{"formula": "CsBF4", "sg": "P4/nbm", "xc": "r2SCAN, of the electrons alone, at long wavelengths", "refractive index": 1.374, "birefringence": 0.004, "measured": "CsBF4 (orthorhombic, Pnma): refractive index 1.35 (single value listed)"}
{"formula": "RbSnBr3", "sg": "R3c", "xc": "an independent-particle absorption spectrum (r2SCAN+rVV10, shifted to HSE06's gap)", "limiting solar efficiency of a film 100 nm thick [%]": 6.4, "birefringence at 589 nm": 0.119, "refractive index at 589 nm": 2.26, "calculated height of the onset of absorption above the band gap [eV]": 0.01}